Computed values

Calculations on Sc3Te (P2_1/m, no. 11) with r2SCAN yield an atomic volume of 24.4 Å³/atom.
Calculations on BaOs2O8 (C2/m, no. 12) with r2SCAN+rVV10 yield an electric field gradient (EFG) Vzz at barium nuclei of -13.4 ×10²¹ V/m², an asymmetry parameter η of the Ba EFG tensor of 0.18, an absolute value of the nuclear quadrupole coupling constant of barium of 76.2 MHz and a highest NQR transition frequency for Ba of 38.3 MHz.
Calculations on La7Pt5Ag (Cmcm, no. 63) with r2SCAN yield an electric field gradient (EFG) Vzz at silver nuclei of -3.83 ×10²¹ V/m² and an asymmetry parameter η of the Ag EFG tensor of 0.15.
With r2SCAN+U+rVV10, we obtain for KCo2MnCl8 (R-3, no. 148) a calculated E_CBM − E_VBM in the gapped spin channel of 4.23 eV.